Relaxed structures from a DFT study of Nb on Zr's site at the coherent twin boundary through the cations on (111) in ZrN (Fm-3m)

They can include metastable forms and reference structures, such as a clean host or a free molecule. Learned potentials proposed many of the starting structures, and made any amorphous part.

A guest at one site (N126NbZr125), relaxed in r2SCAN:
252
Lattice="9.7285 0 0 -4.8643 8.4252 0 0 0 37.2119" pbc="T T T"
Nb 1.621 0.936 1.271
Zr 4.836 0.936 1.274
Zr 8.136 0.936 1.274
Zr 0.015 3.72 1.274
Zr 3.228 3.72 1.274
Zr 6.486 3.745 1.282
Zr -1.635 6.578 1.274
Zr 1.621 6.553 1.272
Zr 4.878 6.578 1.274
N -0.006 1.876 2.595
N 3.249 1.876 2.595
N 6.486 1.862 2.571
N -1.613 4.686 2.571
N 1.621 4.68 2.584
N 4.856 4.686 2.571
N -3.243 7.482 2.595
N -0.001 7.489 2.584
N 3.244 7.489 2.584
Zr 0.011 0.006 3.881
Zr 3.232 0.006 3.881
Zr 6.486 0.006 3.903
Zr 1.621 2.796 3.881
Zr 4.878 2.816 3.91
Zr 8.093 2.816 3.91
Zr -0.005 5.614 3.903
Zr 3.248 5.614 3.903
Zr 6.486 5.601 3.91
N 1.621 0.936 5.25
N 4.853 0.929 5.25
N 8.119 0.929 5.25
N 0.012 3.738 5.25
N 3.231 3.738 5.25
N 6.486 3.745 5.253
N -1.621 6.566 5.25
N 1.621 6.553 5.252
N 4.864 6.566 5.25
Zr -0.002 1.873 6.562
Zr 3.245 1.873 6.562
Zr 6.486 1.879 6.554
Zr -1.627 4.677 6.554
Zr 1.621 4.685 6.568
Zr 4.87 4.677 6.554
Zr -3.243 7.487 6.562
Zr 0.004 7.487 6.568
Zr 3.239 7.487 6.568
N 0 0 7.838
N 3.243 0 7.838
N 6.486 0.003 7.84
N -1.622 2.809 7.844
N 1.621 2.808 7.838
N 4.865 2.809 7.844
N -3.243 5.616 7.844
N -0.003 5.615 7.84
N 3.246 5.615 7.84
Zr 1.621 0.936 9.244
Zr 4.864 0.937 9.243
Zr 8.107 0.937 9.243
Zr -0.001 3.744 9.243
Zr 3.244 3.744 9.243
Zr 6.486 3.745 9.246
Zr -1.622 6.553 9.243
Zr 1.621 6.553 9.245
Zr 4.865 6.553 9.243
N 3.244 -0.001 10.645
N 9.727 -0.001 10.645
N -1.621 2.808 10.646
N 1.621 2.81 10.645
N 4.864 2.808 10.646
N -3.243 5.618 10.646
N 0.001 5.618 10.646
N 3.241 5.618 10.646
N 1.621 8.423 10.646
Zr 0 1.872 11.925
Zr 3.243 1.872 11.925
Zr 6.486 1.873 11.925
Zr -1.622 4.68 11.925
Zr 1.621 4.68 11.927
Zr 4.865 4.68 11.925
Zr -3.243 7.489 11.925
Zr 0 7.489 11.927
Zr 3.243 7.489 11.927
N 1.621 0.936 13.234
N 4.865 0.936 13.235
N 8.107 0.936 13.235
N 0 3.745 13.235
N 3.243 3.745 13.235
N 6.486 3.745 13.236
N -1.622 6.553 13.235
N 1.621 6.553 13.234
N 4.864 6.553 13.235
Zr 0 0 14.587
Zr 3.243 0 14.587
Zr 6.486 0 14.589
Zr -1.621 2.808 14.588
Zr 1.621 2.809 14.587
Zr 4.864 2.808 14.588
Zr -3.243 5.617 14.588
Zr 0 5.617 14.589
Zr 3.243 5.617 14.589
N 0.001 1.872 15.909
N 3.242 1.872 15.909
N 6.486 1.872 15.908
N -1.622 4.681 15.908
N 1.621 4.68 15.909
N 4.864 4.681 15.908
N -3.243 7.49 15.909
N -0.001 7.489 15.909
N 3.244 7.489 15.909
Zr 1.621 0.936 17.221
Zr 4.865 0.936 17.221
Zr 8.106 0.936 17.221
Zr 0 3.745 17.221
Zr 3.243 3.745 17.221
Zr 6.486 3.745 17.22
Zr -1.621 6.552 17.221
Zr 1.621 6.553 17.221
Zr 4.864 6.552 17.221
N 0 0 18.551
N 3.243 0 18.551
N 6.486 0 18.552
N -1.621 2.808 18.551
N 1.621 2.808 18.551
N 4.864 2.808 18.551
N -3.243 5.617 18.551
N 0 5.617 18.552
N 3.243 5.617 18.552
Zr 0 1.872 19.881
Zr 3.243 1.872 19.881
Zr 6.486 1.872 19.881
Zr -1.622 4.681 19.881
Zr 1.621 4.68 19.881
Zr 4.864 4.681 19.881
Zr -3.243 7.489 19.881
Zr 0 7.489 19.881
Zr 3.243 7.489 19.881
N 1.621 0.936 21.194
N 4.865 0.936 21.193
N 8.107 0.936 21.193
N 0 3.745 21.193
N 3.243 3.745 21.193
N 6.486 3.745 21.194
N -1.622 6.553 21.193
N 1.621 6.553 21.192
N 4.864 6.553 21.193
Zr 0 0 22.515
Zr 3.243 0 22.515
Zr 6.486 -0.001 22.515
Zr -1.621 2.808 22.515
Zr 1.621 2.809 22.515
Zr 4.864 2.808 22.515
Zr -3.243 5.617 22.515
Zr 0.001 5.617 22.515
Zr 3.242 5.617 22.515
N 0 1.872 23.867
N 3.243 1.872 23.867
N 6.486 1.873 23.867
N -1.622 4.68 23.867
N 1.621 4.68 23.868
N 4.865 4.68 23.867
N -3.243 7.489 23.867
N 0 7.489 23.868
N 3.243 7.489 23.868
Zr 1.621 0.936 25.176
Zr 4.864 0.936 25.176
Zr 8.107 0.936 25.176
Zr 0 3.745 25.176
Zr 3.243 3.745 25.176
Zr 6.486 3.745 25.178
Zr -1.622 6.553 25.176
Zr 1.621 6.553 25.177
Zr 4.864 6.553 25.176
N 0 0 26.456
N 3.243 0 26.456
N -1.621 2.808 26.456
N 1.621 2.808 26.456
N 4.864 2.808 26.456
N -3.243 5.617 26.456
N 0.001 5.617 26.456
N 3.242 5.617 26.456
N 1.621 8.424 26.456
Zr 0 1.872 27.859
Zr 3.243 1.872 27.859
Zr 6.486 1.872 27.858
Zr -1.621 4.681 27.858
Zr 1.621 4.68 27.859
Zr 4.864 4.681 27.858
Zr -3.243 7.489 27.859
Zr -0.001 7.489 27.859
Zr 3.244 7.489 27.859
N 3.244 -0.001 29.262
N 6.486 0 29.263
N 9.727 -0.001 29.262
N -1.623 2.809 29.259
N 1.621 2.81 29.262
N 4.866 2.809 29.259
N -3.243 5.615 29.259
N 0 5.617 29.263
N 3.243 5.617 29.263
Zr 1.621 0.936 30.536
Zr 4.864 0.939 30.542
Zr 8.108 0.939 30.542
Zr -0.002 3.742 30.542
Zr 3.245 3.742 30.542
Zr 6.486 3.745 30.547
Zr -1.624 6.552 30.542
Zr 1.621 6.553 30.535
Zr 4.867 6.552 30.542
N 6.486 1.866 31.849
N -1.616 4.684 31.849
N 1.621 4.684 31.848
N 4.859 4.684 31.849
N 0.003 7.487 31.848
N 3.24 7.487 31.848
N 0.001 1.872 31.852
N 3.242 1.872 31.852
N -3.243 7.49 31.852
Zr 0.003 0.002 33.203
Zr 3.24 0.002 33.203
Zr 6.486 0.001 33.204
Zr 1.621 2.805 33.203
Zr 4.871 2.812 33.201
Zr 8.1 2.812 33.201
Zr -0.001 5.616 33.204
Zr 3.243 5.616 33.204
Zr 6.486 5.609 33.201
N 1.621 0.936 34.528
N 4.856 0.939 34.525
N 8.115 0.939 34.525
N 0.002 3.736 34.525
N 3.241 3.736 34.525
N 6.486 3.745 34.527
N -1.628 6.558 34.525
N 1.621 6.553 34.526
N 4.871 6.558 34.525
Zr 6.486 1.871 35.831
Zr -1.62 4.681 35.831
Zr 1.621 4.686 35.828
Zr 4.863 4.681 35.831
Zr 0.005 7.486 35.828
Zr 3.238 7.486 35.828
Zr 0.013 1.865 35.853
Zr 3.23 1.865 35.853
Zr -3.243 7.504 35.853
N 6.486 0.006 37.169
N -1.621 2.808 37.162
N 1.621 2.817 37.153
N 4.864 2.808 37.162
N -3.243 5.617 37.162
N -0.006 5.614 37.169
N 3.248 5.614 37.169
N -1.614 8.421 37.153
N 4.857 8.421 37.153
